| formula | symmetry | case | functional | remark | strain energy E<sub>s</sub> [meV per atom] | mean in-plane stress σ<sub>∥</sub> (positive = tensile) [GPa] |
|---|---|---|---|---|---|---|
| BaSrTi2O6 | I4mm | +2.4% biaxial strain in the (001) plane | MACE-MPA-0 (machine-learned potential) | - | 12.40 | 6.326 |
| Cs<sub>4</sub>PF | Pmn2<sub>1</sub> | +4.5% biaxial strain in the (001) plane | MACE-MPA-0 (machine-learned potential) | doubtful: it relaxed to a cell whose proportions differ from the given one's by over 8% | 16.54 | 1.042 |